rhodium aluminide in Pm-3m, no. 221, Al randomly substituted for Rh, concentration 12% on the rhodium sublattice, 6.1 per 100 sites overall by DFT (PBEsol) -> typical Rh–Rh nearest-neighbor distance 2.97 Å, typical distance d(Rh–Al) to the closest Al atom 2.54 Å, typical Al–Al nearest-neighbor distance 2.68 Å